[r²SCANh] orthorhombic Mg2OsH4 (Cmcm, no. 63): calculated minimum direct energy gap = 2.92 eV, calculated E_gap with SO coupling = 2.26 eV, density = 5.72 g/cm3, formation energy with respect to competing phases = -12 meV per atom
[HSE06] trigonal CsTlAg2Te2 (P-3m1, no. 164): calculated minimum direct energy gap = 1.24 eV
[r²SCAN+U] orthorhombic SrCaFe2O6 (Imm2, no. 44): atomic volume = 11 A^3/atom
[HSE06] PbB2O3F2 (Iba2): calculated E_gap = 6.5 eV